Computed values

Crystal; System; Functional; Remark; Result
gaseous AlH(SiMe3); name: hydrido(trimethylsilyl)aluminium; PBE0-D3(BJ)//ωB97X-D3(BJ); not checked against measurements; "IE_v 6.84 eV; IE_ad 6.09 eV; vertical EA 0.63 eV; AEA 1.11 eV; vertical photodetachment energy of the anion 1.50 eV"
gaseous AuBr2; name: gold dibromide; r2SCAN-D4//ωB97X-D3(BJ); not checked against measurements; "IE_v 9.72 eV; vertical EA 3.82 eV; AEA 3.90 eV; vertical photodetachment energy of the anion 4.00 eV"
gaseous SnCl2(CO); name: carbonyldichlorotin; r2SCAN-D4//ωB97X-D3(BJ); not checked against measurements; "IE_v 9.65 eV; IE_ad 9.28 eV; vertical EA 0.83 eV; AEA to a weakly bound anionic complex of fragments 1.57 eV; vertical photodetachment energy of the anion (loosely associated fragments) 1.84 eV"
gaseous SiF2; name: silicon difluoride; ωB97M-V//ωB97X-D3(BJ); -; "IE_v 11.18 eV; IE_ad 10.79 eV; AEA 0.20 eV"
gaseous Ru(OMe)3; name: trimethoxoruthenium; ωB97M-V//ωB97X-D3(BJ); "not checked against measurements; far from the other functionals"; IE_v 8.08 eV
gaseous IrH; name: iridium monohydride; B2GP-PLYP-D3(BJ)//ωB97X-D3(BJ); not checked against measurements; "IE_v 8.82 eV; IE_ad 8.82 eV"
gaseous PdMe2; name: dimethylpalladium; ωB97M-V//ωB97X-D3(BJ); not checked against measurements; "IE_v 8.25 eV; IE_ad 8.17 eV; AEA 0.88 eV"
gaseous TeBr2; name: tellurium dibromide; CCSD(T)//ωB97X-D3(BJ); not checked against measurements; "IE_v 8.57 eV; IE_ad 8.58 eV; vertical EA 1.03 eV; AEA 2.68 eV; vertical photodetachment energy of the anion 3.64 eV"
gaseous GeCl2(NEtMe); name: dichloro(ethylmethylamido)germanium; ωB97M-V//ωB97X-D3(BJ); "not checked against measurements; spin-contaminated"; IE_v 8.20 eV
gaseous AlCl2(OiPr); name: dichloro(isopropoxo)aluminium; PBE0-D3(BJ)//ωB97X-D3(BJ); not checked against measurements; "IE_v 10.33 eV; IE_ad 9.63 eV; AEA 1.03 eV; vertical photodetachment energy of the anion 2.42 eV"
gaseous ReCl2; name: rhenium dichloride; CCSD(T)//ωB97X-D3(BJ); not checked against measurements; "IE_v 9.43 eV; IE_ad 8.98 eV; vertical EA 2.22 eV; AEA 2.24 eV; vertical photodetachment energy of the anion 2.27 eV"
gaseous GaCl; name: gallium monochloride; CCSD(T)//ωB97X-D3(BJ); -; IE_v 10.03 eV